DFT results

HSEsol run on CoCu₇ (P2₁/m), (010)-oriented surface, 5.0 Å film (remark: doubtful) finished: E_vac − E_F = 4.35 eV
HSE06 run on BaBiCdPSr (Cmc2₁), (100)-oriented surface, 9.2 Å film finished: calculated min. direct gap = 0.826 eV